## TiNb3Si8 (titanium niobium silicide) [Cm]
GGA-PBEsol results
compression modulus: 160 GPa

## SrCaZnAs2 [Cmc21]
GGA-PBEsol results
compression modulus: 49 GPa

## BaRuSb [P4/nmm]
GGA-PBEsol results
compression modulus: 39 GPa

## CaCdC4N4S4 [C2]
GGA-PBEsol results
compression modulus: 11 GPa

## PtNi2Ge3 [P4/mmm]
HSEsol results
compression modulus: 165 GPa

## chalcopyrite NaPN2
PET-OMAD-S (machine-learned potential) results
compression modulus: 136 GPa

## Nb-W compound Nb2W3 [R-3m]
GGA-PBEsol results
compression modulus: 266 GPa

## Ba2MgS2I2 [I4/mmm]
PET-OMat-S+D3(BJ) (machine-learned potential) results
compression modulus: 35 GPa